Computed values

Within LDA, the (110) surface plane of intermetallic Ag8Ga (I4/mmm, tetragonal) (12.1 Å slab) is found to have a density of electronic states g(E) within roughly 0.2 eV on either side of the Fermi level of 0.308 states/eV per atom.
intermetallic Cu3Al4 (R-3m, rhombohedral) was studied in TASK, where its density of electronic states g(E) within roughly 0.2 eV on either side of the Fermi level equals 0.287 states/eV per atom.
Within r2SCAN, the (101) surface of TiCo5Al4 (P4/mmm) (8.4 Å film) (remark: doubtful) is found to have a density of electronic states g(E) within roughly 0.2 eV on either side of the Fermi level of 0.456 states/eV per atom, a spin polarization around the Fermi energy of 21.44 % and a maximum spin magnetic moment on a single atom of 1.784 μB.
Within SG4, Sc4Te4Se (C2/m) is found to have a density of electronic states g(E) within roughly 0.2 eV on either side of the Fermi level of 0.458 states/eV per atom.
delta′-dititanium nitride was studied in PBEsol, where its density of electronic states g(E) within roughly 0.2 eV on either side of the Fermi level equals 0.414 states/eV per atom.
Within WC, intermetallic WRu2Ga (P4/mmm, tetragonal) is found to have a density of electronic states g(E) within roughly 0.2 eV on either side of the Fermi level of 0.606 states/eV per atom and a mean carrier speed at the Fermi energy of 4.818 10⁵ m/s.
Within vdW-DF2, a sheet of Nb3WSe8 (Cm) (1 layer) is found to have a density of electronic states g(E) within roughly 0.2 eV on either side of the Fermi level of 0.584 states/eV per atom.
Within PBEsol, the (100) surface of Mo2As3 (P21/m) (12.0 Å film) is found to have a density of electronic states g(E) within roughly 0.2 eV on either side of the Fermi level of 0.382 states/eV per atom.
intermetallic YAl (Cmcm, orthorhombic) was studied in HSE06, where its density of electronic states g(E) within roughly 0.2 eV on either side of the Fermi level equals 0.895 states/eV per atom and its mean carrier speed at the Fermi energy equals 3.388 10⁵ m/s.
intermetallic W4Mn (I4/m, tetragonal) was studied in PBEsol, where its density of electronic states g(E) within roughly 0.2 eV on either side of the Fermi level equals 0.829 states/eV per atom, its spin polarization around the Fermi energy equals 39.55 %, its VRH shear modulus G equals 125.2 GPa, its VRH Young's modulus equals 328.5 GPa, its C11 equals 462.6 GPa and its C12 equals 208.6 GPa.
The (11-20) surface plane of intermetallic BaRhCu2 (R-3m, rhombohedral) (6.4 Å slab) was studied in PBEsol, where its density of electronic states g(E) within roughly 0.2 eV on either side of the Fermi level equals 0.680 states/eV per atom.
Within rVV10, the (001) surface plane of rock-salt uranium arsenide (8.5 Å slab) is found to have a density of electronic states g(E) within roughly 0.2 eV on either side of the Fermi level of 2.210 states/eV per atom, a spin polarization around the Fermi energy of 75.14 % and a maximum spin magnetic moment on a single atom of 2.038 μB.
Within N12, the (10-10) surface plane of intermetallic V3Mo2Cr4 (P-3m1, trigonal) (14.4 Å slab) is found to have a density of electronic states g(E) within roughly 0.2 eV on either side of the Fermi level of 0.843 states/eV per atom.
Within vdW-DF2, a film with its surfaces parallel to the (010) planes of intermetallic FeCo5 (~10 Å thick) is found to have a density of electronic states g(E) within roughly 0.2 eV on either side of the Fermi level of 1.123 states/eV per atom, a spin polarization around the Fermi energy of -70.80 % and a maximum spin magnetic moment on a single atom of 2.541 μB.
A (100) film of ScFeSi (about 10 Å thick (on the ordered crystal's own axes), with Co for the outermost Fe) was studied in PBEsol, where its density of electronic states g(E) within roughly 0.2 eV on either side of the Fermi level equals 0.747 states/eV per atom, its spin polarization around the Fermi energy equals -0.66 % and its maximum spin magnetic moment on a single atom equals 0.414 μB.
intermetallic RhInBi (F-43m, cubic) was studied in LDA, where its density of electronic states g(E) within roughly 0.2 eV on either side of the Fermi level equals 0.449 states/eV per atom and its mean carrier speed at the Fermi energy equals 7.240 10⁵ m/s.
Within r2SCAN+D3(BJ), intermetallic Ti2InGa (P4/mmm, tetragonal) is found to have a density of electronic states g(E) within roughly 0.2 eV on either side of the Fermi level of 0.662 states/eV per atom and a mean carrier speed at the Fermi energy of 3.614 10⁵ m/s.
Within rev-vdW-DF2, the (10-11) surface plane of intermetallic Pt3Ag2 (R-3m, rhombohedral) (9.6 Å slab) is found to have a density of electronic states g(E) within roughly 0.2 eV on either side of the Fermi level of 0.992 states/eV per atom.
A film with its surfaces parallel to the (100) planes of yttrium gallium silicide Y2GaSi2 (thickness: approx. 8 Å, indexing: ordered cell, substitution: Lu for outermost Y) was studied in HSE06, where its density of electronic states g(E) within roughly 0.2 eV on either side of the Fermi level equals 0.355 states/eV per atom.
Within r2SCAN, the (110) surface plane of intermetallic Rh3NiGa2 (P4/mmm, tetragonal) (6.3 Å slab) is found to have a density of electronic states g(E) within roughly 0.2 eV on either side of the Fermi level of 0.511 states/eV per atom, a spin polarization around the Fermi energy of -23.51 % and a maximum spin magnetic moment on a single atom of 1.145 μB.
Within r2SCAN, the (100) surface plane of europium rhodium silicide EuRhSi3 (I4mm, tetragonal) (6.2 Å slab) is found to have a density of electronic states g(E) within roughly 0.2 eV on either side of the Fermi level of 0.862 states/eV per atom, a spin polarization around the Fermi energy of 60.49 % and a maximum spin magnetic moment on a single atom of 6.475 μB.
The (10-10) surface plane of intermetallic CaCuIn (P-62m, hexagonal) (12.7 Å slab) was studied in PBEsol, where its density of electronic states g(E) within roughly 0.2 eV on either side of the Fermi level equals 0.594 states/eV per atom.
The (110) surface plane of intermetallic TiNb3 (Fm-3m, cubic) (4.6 Å slab) was studied in HSE06, where its density of electronic states g(E) within roughly 0.2 eV on either side of the Fermi level equals 1.108 states/eV per atom.
A film with its surfaces parallel to the (100) planes of hafnium titanium carbide HfTiC2 (slab thickness ca. 10 Å, Miller indices {110} in the underlying cubic lattice, Cr substitution at the outermost Ti positions) was studied in PBEsol, where its density of electronic states g(E) within roughly 0.2 eV on either side of the Fermi level equals 0.380 states/eV per atom, its spin polarization around the Fermi energy equals 13.02 % and its maximum spin magnetic moment on a single atom equals 1.452 μB.